First-principles data

compound; symmetry; theory; magnetization M [μ_B/atom]
BaSn₂F₆·H₂O; P-1; r2SCAN+rVV10; 0.00
In₅LiP₄Te₂; R3m; DFT-r2SCAN; 0.00